{"formula": "Fe5Ni7", "sg": "P4/mmm", "case": "double counting: fixed, bands: r2scan, kelvin: 600", "xc": "r²SCAN+DMFT at 600 K with a fixed double counting", "resistivity's change with a tenth of the assumed scattering rate [%]": 6, "paramagnet's power factor at 600 K by DMFT [μW/(cm K²)]": 0.4, "paramagnet's electronic thermal conductivity at 600 K by DMFT [W/(m K)]": 18.2}
{"formula": "YFe5B2", "sg": "Immm", "xc": "r²SCAN+DMFT at 600 K with a fixed double counting", "resistivity's change with a tenth of the assumed scattering rate [%]": 10, "paramagnet's power factor at 600 K by DMFT [μW/(cm K²)]": 0.0, "paramagnet's electronic thermal conductivity at 600 K by DMFT [W/(m K)]": 15.2}
{"formula": "dimanganese arsenide (Mn2As)", "sg": "P4/nmm", "xc": "r²SCAN+DMFT at 600 K with a fixed double counting", "resistivity's change with a tenth of the assumed scattering rate [%]": 1, "paramagnet's power factor at 600 K by DMFT [μW/(cm K²)]": 0.2, "paramagnet's electronic thermal conductivity at 600 K by DMFT [W/(m K)]": 5.4}
{"formula": "cubic strontium chromite", "case": "double counting: following, bands: pbesol, kelvin: 600", "xc": "PBEsol+DMFT at 600 K", "resistivity's change with a tenth of the assumed scattering rate [%]": 24, "paramagnet's power factor at 600 K by DMFT [μW/(cm K²)]": 4.7, "paramagnet's electronic thermal conductivity at 600 K by DMFT [W/(m K)]": 4.0}
{"formula": "As2Fe4Na", "sg": "R-3m", "xc": "r²SCAN+DMFT at 600 K with a fixed double counting", "resistivity's change with a tenth of the assumed scattering rate [%]": 3, "paramagnet's power factor at 600 K by DMFT [μW/(cm K²)]": 0.2, "electrons' thermal conductivity at 600 K by DMFT [W/(m K)]": 6.38}
{"formula": "Mn3Ta", "sg": "Fm-3m", "case": "j: 0.9, double counting: fixed, bands: r2scan, kelvin: 600", "xc": "r²SCAN+DMFT at 600 K with J = 0.9 eV and a fixed double counting", "resistivity's change with a tenth of the assumed scattering rate [%]": 11, "paramagnet's power factor at 600 K by DMFT [μW/(cm K²)]": 0.8, "paramagnet's electronic thermal conductivity at 600 K by DMFT [W/(m K)]": 13.7}
{"formula": "BCoNi2", "sg": "Pnma", "xc": "r²SCAN+DMFT at 600 K with a fixed double counting", "resistivity's change with a tenth of the assumed scattering rate [%]": 37, "paramagnet's electronic thermal conductivity at 600 K by DMFT [W/(m K)]": 20.9}
{"formula": "CoRu8", "sg": "I4/mmm", "xc": "r²SCAN+DMFT at 600 K with a fixed double counting", "resistivity's change with a tenth of the assumed scattering rate [%]": 81}
{"formula": "Mn2Ni9W", "sg": "P4/mmm", "xc": "r²SCAN+DMFT at 600 K with a fixed double counting", "resistivity's change with a tenth of the assumed scattering rate [%]": 24, "paramagnet's power factor at 600 K by DMFT [μW/(cm K²)]": 2.7, "paramagnet's electronic thermal conductivity at 600 K by DMFT [W/(m K)]": 11.0}
{"formula": "Fe7Zr2", "sg": "C2/m", "case": "j: 1.1, double counting: fixed, bands: r2scan, kelvin: 600", "xc": "r²SCAN+DMFT at 600 K with J = 1.1 eV and a fixed double counting", "resistivity's change with a tenth of the assumed scattering rate [%]": 3, "paramagnet's power factor at 600 K by DMFT [μW/(cm K²)]": 0.2, "paramagnet's electronic thermal conductivity at 600 K by DMFT [W/(m K)]": 12.0}
{"formula": "Al8Fe4La", "sg": "I4/mmm", "xc": "r²SCAN+DMFT at 600 K with a fixed double counting", "resistivity's change with a tenth of the assumed scattering rate [%]": 19, "paramagnet's electronic thermal conductivity at 600 K by DMFT [W/(m K)]": 11.9}
{"formula": "Fe14GaGe", "sg": "Cmmm", "xc": "r²SCAN+DMFT at 600 K with a fixed double counting", "resistivity's change with a tenth of the assumed scattering rate [%]": 7, "paramagnet's power factor at 600 K by DMFT [μW/(cm K²)]": 0.0, "paramagnet's electronic thermal conductivity at 600 K by DMFT [W/(m K)]": 13.5}
{"formula": "C3Fe17Gd2", "sg": "R-3m", "xc": "r²SCAN+DMFT at 600 K with a fixed double counting", "resistivity's change with a tenth of the assumed scattering rate [%]": 6, "paramagnet's power factor at 600 K by DMFT [μW/(cm K²)]": 0.0, "paramagnet's electronic thermal conductivity at 600 K by DMFT [W/(m K)]": 13.0}
{"formula": "HfMnMo", "sg": "Imma", "xc": "r²SCAN+DMFT at 600 K with a fixed double counting", "resistivity's change with a tenth of the assumed scattering rate [%]": 58}
{"formula": "AlFe6Ga2", "sg": "C2/m", "xc": "r²SCAN+DMFT at 600 K with a fixed double counting", "resistivity's change with a tenth of the assumed scattering rate [%]": 3, "electrons' thermal conductivity at 600 K by DMFT [W/(m K)]": 10.1}
{"formula": "CoGa", "sg": "P21", "xc": "r²SCAN+DMFT at 600 K with a fixed double counting", "resistivity's change with a tenth of the assumed scattering rate [%]": 63}
{"formula": "Fe2ScSi2", "sg": "Pbcm", "xc": "r²SCAN+DMFT at 600 K with a fixed double counting", "resistivity's change with a tenth of the assumed scattering rate [%]": 5, "paramagnet's electronic thermal conductivity at 600 K by DMFT [W/(m K)]": 2.1}
{"formula": "MnCo5Ga6", "sg": "Immm", "xc": "r²SCAN+DMFT at 600 K with a fixed double counting", "resistivity's change with a tenth of the assumed scattering rate [%]": 30, "paramagnet's electronic thermal conductivity at 600 K by DMFT [W/(m K)]": 12.6}
{"formula": "Al4Fe3Mn", "sg": "P4/mmm", "xc": "r²SCAN+DMFT at 600 K with a fixed double counting", "resistivity's change with a tenth of the assumed scattering rate [%]": 15, "paramagnet's power factor at 600 K by DMFT [μW/(cm K²)]": 0.1, "electrons' thermal conductivity at 600 K by DMFT [W/(m K)]": 13.7}
{"formula": "Ga2Mn5Si", "sg": "Cmcm", "case": "double counting: fixed, bands: r2scan, kelvin: 600", "xc": "r²SCAN+DMFT at 600 K with a fixed double counting", "resistivity's change with a tenth of the assumed scattering rate [%]": 2, "paramagnet's power factor at 600 K by DMFT [μW/(cm K²)]": 0.2, "electrons' thermal conductivity at 600 K by DMFT [W/(m K)]": 7.11}
{"formula": "Be2Mn", "sg": "P63/mmc", "xc": "r²SCAN+DMFT at 600 K with a fixed double counting", "resistivity's change with a tenth of the assumed scattering rate [%]": 20, "paramagnet's power factor at 600 K by DMFT [μW/(cm K²)]": 0.1, "paramagnet's electronic thermal conductivity at 600 K by DMFT [W/(m K)]": 12.0}
{"formula": "Bi5O12Ru2", "sg": "C2/m", "xc": "r²SCAN+DMFT at 600 K", "resistivity's change with a tenth of the assumed scattering rate [%]": 4, "paramagnet's electronic thermal conductivity at 600 K by DMFT [W/(m K)]": 0.6, "paramagnet's power factor at 600 K by DMFT [μW/(cm K²)]": 0.5}
{"formula": "Ge2Mn", "sg": "I4/mcm", "xc": "r²SCAN+DMFT at 600 K with a fixed double counting", "resistivity's change with a tenth of the assumed scattering rate [%]": 21, "paramagnet's electronic thermal conductivity at 600 K by DMFT [W/(m K)]": 14.0}
{"formula": "Co6Ge6Li", "sg": "P6/mmm", "xc": "r²SCAN+DMFT at 600 K with a fixed double counting", "resistivity's change with a tenth of the assumed scattering rate [%]": 82}